ωB97M-V//PBE0-D3(BJ) gives the gas-phase reaction BiH2(OiPr) → BiH2(OH) + propene (remark: not checked against measurements) an activation enthalpy at 298 K (one step) of 249.6 kJ/mol, a Gibbs energy of activation at 298 K and 1 bar (one step) of 247 kJ/mol, a Gibbs energy of activation at 500 K and 1 bar (one step) of 246 kJ/mol and a Gibbs energy of activation at 700 K and 1 bar (one step) of 244 kJ/mol. ωB97M-V//ωB97X-D3(BJ) predicts that the gas-phase reaction GeCl4 + HI → GeCl3I + HCl (remark: this method missed its lab check on activation energies) has an activation enthalpy at 298 K (from separated reactants, singlet path) of 144.5 kJ/mol. optB88-vdW//r2SCAN+rVV10 predicts that the reaction [C4H10O3P]H* + HfCl4 → [C4H10O3P]HfCl3* + HCl at a full inhibitor layer of butylphosphonic acid (bound by BuPO3H2 + OH* → PC4H10O3* + H2O; 3.4 per nm²), less one molecule per cell, on amorphous TiO2 surface bearing 4.1 OH groups per nm² (simulation cell cross-section 1.46 nm²) (remark: not checked against measurements; an unconfirmed saddle; one patch of a glass that a learned potential made; the reference layer relaxed to a lower form) has a transition-state energy (relative to the separated reactants) of -0.71 eV and an activation barrier (from the adsorbed state) of 0.68 eV. rev-vdW-DF2//r2SCAN+rVV10 predicts that methoxytrimethylsilane adsorbed on amorphous HfO2 with 6.7 OH per nm² (1.19 nm² cell) (remark: not checked against measurements; one patch of a glass that a learned potential made) has a molecular adsorption energy (negative if bound) of -1.05 eV. binary-encounter-Bethe (BEB) theory on Hartree-Fock orbitals with an ωB97M-V threshold gives gaseous AlMe2(SiMe3) (name: dimethyl(trimethylsilyl)aluminium) (remark: not checked against measurements) an electron-impact ionization rate coefficient (Maxwellian electrons, kT = 2 eV) of 7.3e-16 m³/s, an electron-impact ionization rate coefficient (Maxwellian electrons, kT = 3 eV) of 5.1e-15 m³/s, an electron-impact ionization rate coefficient (Maxwellian electrons, kT = 5 eV) of 3.1e-14 m³/s and an electron-impact ionization rate coefficient (Maxwellian electrons, kT = 10 eV) of 1.6e-13 m³/s. transition-state theory on optB88-vdW//r2SCAN+rVV10 predicts that the reaction O-[C6H15Si]* + Ru(EtCp)2 → O-Ru(EtCp)* + [C6H15Si]EtCp (Ru(EtCp)2 = bis(ethylcyclopentadienyl)ruthenium) at a full inhibitor layer of (tert-butyl)(dimethylamino)dimethylsilane (bound by SiMe2(tBu)(NMe2) + H* → SiC6H15* + C2H7N; 0.7 per nm²) on methylated amorphous SiO2 (a model of SiOCH), with 2.8 Si-CH3 and 1.4 OH per nm² (1.45 nm² cell, gas at 10 Pa) (remark: not checked against measurements; a structure isn't fully relaxed; from a constrained structure, not a true saddle; one patch of a glass that a learned potential made; the final products' energy is unknown; the slab may have a lower form; with estimated vibrations) has a log10 of the net rate per site in s⁻¹, ignoring competing reactions (150 °C) of -29.9, a log10 of the net rate per site in s⁻¹, ignoring competing reactions (250 °C) of -24.4 and a log10 of the net rate per site in s⁻¹, ignoring competing reactions (350 °C) of -20.7. transition-state theory on optB88-vdW//r2SCAN+rVV10 gives the reaction O-H* + Ru(EtCp)2 → O-Ru(EtCp)* + EtCpH (Ru(EtCp)2 = bis(ethylcyclopentadienyl)ruthenium) at a full inhibitor layer of aniline (bound by aniline + OH* → C6H6N* + H2O; 3.6 per nm²), less one molecule per cell, on wurtzite-type CoO(0001) surface with a bridging OH coverage of 5.7 nm⁻² (model of the native oxide of Co) (supercell area 1.40 nm², p_gas = 10 Pa) (remark: not checked against measurements; the reference layer relaxed to a lower form; this method nearly closes the oxide's gap; with estimated vibrations) a log10 of the rate constant of the reaction from the adsorbed state in s⁻¹ (250 °C) of -16.4. scalar-relativistic MP2 gives a neutral P atom interacting with a neutral Ba atom in vacuum (spin-polarized (unrestricted), lowest state found) (remark: unlike r2SCAN's) a net number of unpaired spins (0.35 Å apart) of 3 and a net number of unpaired spins (1 Å apart) of 1. r²SCAN predicts that an O atom (neighbours Ga at 1.81 Å (which has 4 O), In at 2.09 Å (6 O), In at 2.14 Å (6 O)) in amorphous InGaZnO4 (cooled at 270 K/ps) (defect-free, quenched sample 6) (remark: not checked against measurements; a learned potential made the glass) has an initial-state O 1s binding-energy shift (relative to its element's mean in the defect-free film) of -0.18 eV. harmonic transition-state theory on optB88-vdW//rev-vdW-DF2 predicts that the formation of Mo(HF)NF3* from Mo(NH)F4* on the Mo/N-terminated (001) surface of β-Mo2N (remark: the same calculation in rev-vdW-DF2 missed its lab check on barriers) has a log10 of the forward rate constant in s⁻¹ (200 °C) of 1.3, a log10 of the forward rate constant in s⁻¹ (300 °C) of 3.3, a log10 of the forward rate constant in s⁻¹ (400 °C) of 4.8 and a log10 of the backward rate constant in s⁻¹ (300 °C) of 12.2. HSE06 gives a Si dangling bond with mixed back-bonding (two O, one Si) near SiO2-covered Si(111) (1.4 Å into the a-SiO2 from interface 1) (remark: one site in one model; this method missed its lab check) a vertical level above valence band of Si (charge 0 to +1) of -0.12 eV, a relaxation energy after the vertical transition (charge 0 to +1) of 0.76 eV and a mass-weighted displacement ΔQ between the charge states (+1/0) of 3.6 amu^½ Å. HISS gives defect complex of an oxygen vacancy and an added selenium atom near the a-SiO2/a-InGaZnO4 heterointerface (model 2) (0.5 Å into the a-InGaZnO4 from interface 1) (remark: one site in one model; includes a wider rearrangement of the stack; a lower structure may be missing; not checked against measurements) a passivation reaction energy (negative if exothermic) exchanging atoms with trigonal Se (Fermi level at mid-gap of amorphous InGaZnO4) of 0.36 eV and a passivation reaction energy (negative if exothermic) from H2Se, releasing H2 (Fermi level at mid-gap of amorphous InGaZnO4) of 0.39 eV. harmonic transition-state theory on optB88-vdW//rev-vdW-DF2 predicts that the reaction Al(Me-amd)(CH3)* → Al(CH3)* + Me-amd* on Cu(111) (Me-amd: N,N'-dimethylacetamidinate) (remark: the same calculation in rev-vdW-DF2 missed its lab check on barriers) has a log10 of the forward rate constant in s⁻¹ (200 °C) of -0.7, a log10 of the forward rate constant in s⁻¹ (300 °C) of 1.4, a log10 of the forward rate constant in s⁻¹ (400 °C) of 2.9 and a log10 of the backward rate constant in s⁻¹ (300 °C, per site at unit coverages) of 10.6. ωB97M-V/C-PCM//B3LYP-D4 with no outer waters predicts that the aqueous equilibrium [Ru(H2O)6]³⁺ + N2H4 ⇌ [Ru(N2H4)(H2O)5]³⁺ + H2O (ligand, in any protonation state: hydrazine) (remark: the same calculation in ωB97M-V/SMD missed its lab check) has a log10 of the binding constant at 25 °C of 16.4. HSE06 gives a pair made of a substitutional Pt atom and an O interstitial in silicon-I (charge +1, spin 1/2, about Cs symmetry, nucleus: O with 2 Si at 1.61 to 1.62 Å, part of the defect, 2.99 Å from the atom with the most spin) (remark: probably depends on the cell's size) a principal ¹⁷O hyperfine value (smallest in size) of -10.6 MHz, a principal ¹⁷O hyperfine value (middle in size) of -11.0 MHz, a principal ¹⁷O hyperfine value (largest in size) of -11.4 MHz and a core-polarization part of the isotropic ¹⁷O hyperfine coupling of -0.32 MHz. rev-vdW-DF2 predicts that the elementary step MoOI2* + * → MoI2* + O* on Mo(111) has a Mo-O distance in the transition state (breaking bond) of 2.99 Å, a magnitude of the transition state's imaginary frequency (rigid slab) of 128 cm-1, a net Bader charge on the adsorbate in the transition state of -1.77 e and a zero-point correction to the forward barrier of -0.02 eV. r²SCAN predicts that Sb on the Al site in alpha-alumina (No. 167) (net charge -2 e) has a Bader charge of O (mean over 3 atoms 2.1 Å from the defect's centre) of -1.60 e, a Bader charge of Al (one atom 2.7 Å from the defect's centre) of 2.46 e, a Bader charge of O (mean over 3 atoms 2.8 Å from the defect's centre) of -1.65 e, a Bader charge of O (mean over 3 atoms 2.9 Å from the defect's centre) of -1.70 e, a Bader charge of Al (mean over 5 atoms 3.0 Å from the defect's centre) of 2.51 e and a Bader charge of Al (one atom 3.2 Å from the defect's centre) of 2.52 e. r2SCAN+rVV10 predicts that the reaction Si-N + CH3OH → Si-OCH3 + H-N of one molecule with one Si-N bond in amorphous hydrogenated silicon carbonitride (a-SiCN:H) containing 39 at.% hydrogen (Si36N22C28H54 model) (at one 1.72 Å bond picked as typical, with the attacked Si bonded to 2 N and 2 C, and the leaving N to 3 Si at angles of 113° and 121° to the bond, at the transition state) (remark: the glass is a bond-switching model; the attacked bond doesn't fully break) has an imaginary wavenumber with the rest of the glass held still of 172 cm-1, a distance from the attacked Si to the leaving N of 1.85 Å, a distance from the attacked Si to the molecule's O of 2.12 Å, a distance from the molecule's O to the transferred H of 1.47 Å and a distance from the leaving N to the transferred H of 1.11 Å. rev-vdW-DF2 gives the reaction PF* → F* + P* on Ru/Si-terminated CsCl-type RuSi(110) a F-P distance in the transition state (breaking bond) of 1.86 Å, a magnitude of the transition state's imaginary frequency (rigid slab) of 110 cm-1, a net Bader charge on the adsorbate in the transition state of -0.42 e and a zero-point correction to the forward barrier of -0.04 eV. r²SCAN predicts that a vacancy of N in h-BN (P63/mmc) (at the measured lattice, charge -1) (remark: the vacancy's electrons may be shared out unevenly) has a Bader charge of B (mean over 2 atoms 2.9 Å from the defect's centre) of 2.21 e, a Bader charge of B (mean over 2 atoms 3.3 Å from the defect's centre) of 2.22 e, a Bader charge of N (mean over 2 atoms 3.6 Å from the defect's centre) of -2.22 e and a Bader charge of B (one atom 3.8 Å from the defect's centre) of 2.21 e. optB86b-vdW on r2SCAN geometries gives vacancy-mediated migration of In in NiSi (nickel monosilicide) (No. 62) (Si sublattice, paired with V_Si, lattice parameters b < a < c) (remark: the same calculation in r2SCAN missed its lab check; an upper bound) an activation energy of diffusion at a fixed vacancy concentration of 1.32 eV. ωB97M-V//ωB97X-D3(BJ) predicts that the gas-phase oxidative addition RhCp + H2 → RhH2Cp (remark: this method missed its lab check on transition metals' reaction enthalpies) has a reaction enthalpy at 298 K of -105.7 kJ/mol, a Gibbs energy of reaction at 100 °C and 1 bar of -61.0 kJ/mol, a Gibbs energy of reaction at 200 °C and 1 bar of -48.6 kJ/mol, a Gibbs energy of reaction at 300 °C and 1 bar of -36.2 kJ/mol and a Gibbs energy of reaction at 400 °C and 1 bar of -23.7 kJ/mol. harmonic transition-state theory on r2SCAN+rVV10//rev-vdW-DF2 predicts that SiCl2I* → SiClI* + Cl* on Si-terminated TiSi(210) (b < c < a) (remark: the same calculation in rev-vdW-DF2 missed its lab check on barriers) has a log10 of the forward rate constant in s⁻¹ (200 °C) of 10.8, a log10 of the forward rate constant in s⁻¹ (300 °C) of 11.2, a log10 of the forward rate constant in s⁻¹ (400 °C) of 11.4 and a log10 of the backward rate constant in s⁻¹ (300 °C, per site at unit coverages) of 9.9. harmonic transition-state theory on RPBE//rev-vdW-DF2 predicts that the reaction Mo((CH3)3CN)2(N(CH3)2)* → Mo((CH3)3CN)(N(CH3)2)* + (CH3)3CN* on Si-terminated tetragonal MoSi2(112) (remark: a lower path, on which other bonds change too, may exist) has a log10 of the forward rate constant in s⁻¹ (200 °C) of 4.1, a log10 of the forward rate constant in s⁻¹ (300 °C) of 5.8, a log10 of the forward rate constant in s⁻¹ (400 °C) of 6.9 and a log10 of the backward rate constant in s⁻¹ (300 °C, per site at unit coverages) of -2.0. ωB97M-V//r2SCAN+rVV10 gives TiCl4 adsorbed on a bare MgO(100) slab (molecularly adsorbed at 0.71 per nm²) (remark: not checked against measurements; a bond of the surface opens) an adsorption energy (negative if bound) of -2.41 eV. ωB97X-D3(BJ) gives gaseous CHF=CF⁻ (singlet, anion of: 1,2-difluorovinyl radical) a least positive Hirshfeld charge on one F atom of -0.21 e, a most positive Hirshfeld charge on one F atom of -0.19 e, a Hirshfeld charge on the C atom that bears no H of -0.41 e and a Hirshfeld charge on the CH group of -0.18 e. r2SCAN-D4//ωB97X-D3(BJ) gives the gas-phase electron–SeCl3 collision process yielding the SeCl2⁺ fragment ion, a neutral Cl atom and 2 free electrons (remark: not checked against measurements) a thermochemical threshold energy at 0 K of 10.52 eV. LAK on r2SCAN geometries predicts that an In atom (neighbours O at 2.04, 2.09, 2.09 and 2.12 Å; nearest metal Zn at 3.02 Å; 2.4 Å from the defect) at an O vacancy (charge +2; the missing O was bonded to 2 In and 2 Zn; nearest metals Zn at 2.0 Å, Zn at 2.4 Å, In at 2.4 Å, In at 2.7 Å and Zn at 3.0 Å) in amorphous 5:1:6 indium-gallium-zinc oxide (remark: such values missed their lab check, which had only other elements; a learned potential made the glass) has a quadrupole coupling C_Q of ¹¹⁵In of -305 MHz and a field-gradient asymmetry η of 0.75. ωB97M-V//ωB97X-D3(BJ) predicts that electron-impact dissociative attachment of AlH2F gas forming AlH2 and F⁻ (remark: not checked against measurements) has a thermochemical threshold energy at 0 K of 3.49 eV. RPBE ΔSCF on r2SCAN+rVV10 geometries gives an N atom (in C8H24N4Ta; bonded to 2 C and Ta; N-C 1.44 to 1.45 Å, N-Ta 2.03 Å) of reacted Ta(NMe2)5 (split into C8H24N4Ta (on Si and Ti) and C2H6N (on Ti)) on clean (001) face of TiSi2 in the C54 structure (coverage = 0.64/nm2) (remark: not checked against measurements; the thin slab distorts; the surface is metastable, as it has a lower form; other products may be lower) a core-level N 1s binding-energy shift (relative to N bonded to 2 C and Ta in gaseous Ta(NMe2)5, the mean over its unlike such atoms, after adding the adsorbate-free surface's work function) of -1.07 eV. r²SCAN predicts that Ir on In's site in zinc-blende InP (F-43m) (net spin 2 μB at charge 0 and 3 μB at charge -1) (remark: the spin is unsure) has a mass-weighted displacement ΔQ between the charge states (0/-1) of 2.29 amu^½ Å and a largest displacement of an atom between the charge states (0/-1) of 0.09 Å. HSE06 on r2SCAN geometries predicts that an H atom (neighbours Ga at 1.67 Å (which has 4 O), In at 2.06 Å (5 O); nearest O at 2.52 and 2.64 Å) at an O vacancy holding one H (charge +1; as H on metal; the missing O was bonded to 3 In and 1 Ga; nearest metals Ga at 1.7 Å, In at 2.3 Å, In at 2.6 Å, In at 2.7 Å and In at 3.3 Å) in amorphous 3:1:1 indium-gallium-zinc oxide (remark: such values missed their lab check, which had only other elements; a learned potential made the glass) has a quadrupole coupling C_Q of ²H of 0.056 MHz and a field-gradient asymmetry η of 0.29.